Compound & Symmetry & Case & Functional & Remark & Result \\
\hline
hexagonal chromium disilicide & - & iron-for-silicon substitution (FeSi), 1-in-18 replacement & PBEsol+DMFT & - & largest screened d-shell local moment in the paramagnetic phase 2.100 μB; largest unscreened (instantaneous) d-shell local moment 2.436 μB \\
RuSr2LiO6 & I4/m & - & PBEsol+DMFT & - & largest screened d-shell local moment in the paramagnetic phase 0.457 μB; largest unscreened (instantaneous) d-shell local moment 1.747 μB; m*/m_band 1.254 \\
Ga5Co6Ge & Cmmm & (010) slab, 18.1 Å thin film & PBEsol+DMFT & - & largest screened d-shell local moment in the paramagnetic phase 0.276 μB; largest unscreened (instantaneous) d-shell local moment 1.433 μB; m*/m_band 1.501 \\
ordered Fe4NiIn1.5Ga0.5 & Pm & - & PBEsol+DMFT & - & largest screened d-shell local moment in the paramagnetic phase 2.146 μB; largest unscreened (instantaneous) d-shell local moment 2.514 μB \\
Rh2PdAl3 & P4/mmm & - & PBEsol+DMFT & - & largest screened d-shell local moment in the paramagnetic phase 0.049 μB; largest unscreened (instantaneous) d-shell local moment 1.112 μB \\
SnVBaF6 & P1 & neutral tin self-interstitial (Sn_i), cell size N_atoms = 27 & PBEsol+DMFT & - & largest screened d-shell local moment in the paramagnetic phase 2.926 μB; largest unscreened (instantaneous) d-shell local moment 2.978 μB \\
Al8Fe4Nd & I4/mmm & neutral iron-on-aluminum antisite defect (FeAl) (14-fold site), cell size N_atoms = 26 & PBEsol+DMFT & - & largest screened d-shell local moment in the paramagnetic phase 1.957 μB; largest unscreened (instantaneous) d-shell local moment 2.412 μB \\
AgMnTiS4 & Imma & - & PBEsol+DMFT & - & largest screened d-shell local moment in the paramagnetic phase 3.399 μB; largest unscreened (instantaneous) d-shell local moment 3.605 μB \\
K2NiF4-type VSr2O4 & - & molybdenum-for-vanadium substitution (Mo_V), 1-in-5 replacement & PBEsol+DMFT & - & largest screened d-shell local moment in the paramagnetic phase 1.196 μB; largest unscreened (instantaneous) d-shell local moment 1.789 μB \\
PtCo & P4/nmm & (001) slab, 21.7 Å thin film & PBEsol+DMFT & - & largest screened d-shell local moment in the paramagnetic phase 1.251 μB; largest unscreened (instantaneous) d-shell local moment 1.784 μB; m*/m_band 2.831 \\
In4Rh & P4/mmm & (001) slab, 12.0 Å thin film & PBEsol+DMFT & - & largest screened d-shell local moment in the paramagnetic phase 0.054 μB; largest unscreened (instantaneous) d-shell local moment 1.121 μB; m*/m_band 1.039 \\
CrNbN & P4/nmm & (101) slab, 11.1 Å thin film & PBEsol+DMFT & - & largest screened d-shell local moment in the paramagnetic phase 1.242 μB; largest unscreened (instantaneous) d-shell local moment 2.472 μB; m*/m_band 1.569 \\
MnLa4OSe6 & P6_3mc & hafnium-for-lanthanum substitution (HfLa) (site 1 of 2), 1-in-8 replacement & PBEsol+DMFT & - & largest screened d-shell local moment in the paramagnetic phase 4.783 μB; largest unscreened (instantaneous) d-shell local moment 4.807 μB \\
Sn2Rh2Sr & I4/mmm & (100) slab, 8.8 Å thin film & PBEsol+DMFT & - & largest screened d-shell local moment in the paramagnetic phase 0.070 μB; largest unscreened (instantaneous) d-shell local moment 1.139 μB; m*/m_band 1.086 \\
Zr5Te4 & I4/m & Ru substituting for Zr (12-fold site), 1 in 15 & PBEsol+DMFT & - & largest screened d-shell local moment in the paramagnetic phase 0.223 μB; largest unscreened (instantaneous) d-shell local moment 1.558 μB \\
Pt6VZr & P4/mmm & neutral platinum vacancy (Vac_Pt) (next to 8 Pt and 4 Zr), cell size N_atoms = 32 & PBEsol+DMFT & - & largest screened d-shell local moment in the paramagnetic phase 1.566 μB; largest unscreened (instantaneous) d-shell local moment 2.305 μB \\
RuZr6Te2 & P31m & - & PBEsol+DMFT & - & largest screened d-shell local moment in the paramagnetic phase 0.000 μB; largest unscreened (instantaneous) d-shell local moment 1.517 μB \\
Mo2WSi6 & Fmmm & (001) slab, 6.8 Å thin film & PBEsol+DMFT & - & largest screened d-shell local moment in the paramagnetic phase 0.169 μB; largest unscreened (instantaneous) d-shell local moment 1.727 μB; m*/m_band 1.078 \\
MnCu2O5 & C2/m & - & PBEsol+DMFT & - & largest screened d-shell local moment in the paramagnetic phase 0.812 μB; largest unscreened (instantaneous) d-shell local moment 1.925 μB \\
GaAu2Mn & Fm-3m & (110) slab, 8.9 Å thin film & PBEsol+DMFT & - & largest screened d-shell local moment in the paramagnetic phase 3.983 μB; largest unscreened (instantaneous) d-shell local moment 4.052 μB \\
FeLa2LiO6 & R-3 & - & PBEsol+DMFT & not the ground state & largest screened d-shell local moment in the paramagnetic phase 2.843 μB; largest unscreened (instantaneous) d-shell local moment 3.108 μB \\
Hf4VS9Te & P3m1 & neutral Hf vacancy (site 3 of 4), 45-atom cell & PBEsol+DMFT & - & largest screened d-shell local moment in the paramagnetic phase 1.335 μB; largest unscreened (instantaneous) d-shell local moment 2.170 μB \\
molybdenum oxytrichloride & C2 & neutral chlorine vacancy (VCl) (site 1 of 3), cell size N_atoms = 30 & PBEsol+DMFT & - & largest screened d-shell local moment in the paramagnetic phase 1.513 μB; largest unscreened (instantaneous) d-shell local moment 2.082 μB \\
2H-copper aluminum oxide & - & rhodium-for-copper substitution (RhCu), 25% Rh doping & PBEsol+DMFT & - & largest screened d-shell local moment in the paramagnetic phase 0.076 μB; largest unscreened (instantaneous) d-shell local moment 1.158 μB \\
Pd3Ag8 & C2/m & - & PBEsol+DMFT & - & largest screened d-shell local moment in the paramagnetic phase 0.008 μB; largest unscreened (instantaneous) d-shell local moment 0.542 μB; m*/m_band 1.005 \\
La3MnRu5Sb6 & P2 & far pair & PBEsol+DMFT & - & largest screened d-shell local moment in the paramagnetic phase 3.406 μB; largest unscreened (instantaneous) d-shell local moment 3.575 μB \\
CoLa2Ba & P-3m1 & - & PBEsol+DMFT & - & largest screened d-shell local moment in the paramagnetic phase 0.032 μB; largest unscreened (instantaneous) d-shell local moment 1.375 μB; m*/m_band 1.023 \\
AgCoRuNb & Pmmm & platinum-for-ruthenium substitution (PtRu), 12.5% Pt doping & PBEsol+DMFT & - & largest screened d-shell local moment in the paramagnetic phase 0.523 μB; largest unscreened (instantaneous) d-shell local moment 1.732 μB \\
Ir2Fe & P2_1/m & - & PBEsol+DMFT & - & largest screened d-shell local moment in the paramagnetic phase 1.108 μB; largest unscreened (instantaneous) d-shell local moment 2.128 μB \\
CuPt2Co2 & Imm2 & (110) slab, 6.4 Å thin film & PBEsol+DMFT & - & largest screened d-shell local moment in the paramagnetic phase 1.572 μB; largest unscreened (instantaneous) d-shell local moment 1.875 μB; m*/m_band 3.533 \\
AlGaMn & Amm2 & - & PBEsol+DMFT & - & largest screened d-shell local moment in the paramagnetic phase 1.170 μB; largest unscreened (instantaneous) d-shell local moment 2.209 μB; m*/m_band 2.598 \\
Ni2PtB & Cmcm & - & PBEsol+DMFT & - & largest screened d-shell local moment in the paramagnetic phase 0.078 μB; largest unscreened (instantaneous) d-shell local moment 1.027 μB; m*/m_band 1.333 \\